Simulation summary

[DFT-r2SCAN] tetragonal Ca1 Co1 Ni1 Si2 (space group I-4): magnetic moment = 0.11 μ_B/atom
[DFT-r2SCAN] FeTa2TeS5 (space group Cm): magnetic moment = 0.26 μ_B/atom
[HISS] tetragonal Cl2 Cr1 F1 In1 (space group P4/mmm), parallel spins: magnetic moment = 0.80 μ_B/atom
[DFT-PBEsol] tetragonal Cu2 Mn1 Pt1 (space group P4/mmm): magnetic moment = 1.14 μ_B/atom
[AM05] orthorhombic Co5 Cr2 W1 (space group Cmmm): magnetic moment = 0.00 μ_B/atom
[rev-vdW-DF2] monoclinic Fe3 Ni1 (space group P2/m): magnetic moment = 2.05 μ_B/atom
[DFT-PBEsol] tetragonal Co2 Rh1 Sc3 (space group I4/mmm): magnetic moment = 0.00 μ_B/atom
[MS-PBEl] V2MoO6 (space group P-31m), on the lattice of Nb2MoO6: magnetic moment = 0.44 μ_B/atom
[DFT-r2SCAN] Mg2MoInO6 (space group R3), -1% biaxial strain in the (0001) plane: magnetic moment = 0.10 μ_B/atom
[r2SCANh] tetragonal SmAsO4 (samarium orthoarsenate) (space group I41/a): magnetic moment = 0.83 μ_B/atom
[DFT-r2SCAN] rhombohedral Cr2 Ni1 O6 Sc1 (space group R3), uniaxial [11-20] strain of -3.6%, laterally clamped: magnetic moment = 0.30 μ_B/atom
[DFT-r2SCAN] tetragonal Ag2 Al4 Co1 Ta1 (space group P4/mmm): magnetic moment = 0.27 μ_B/atom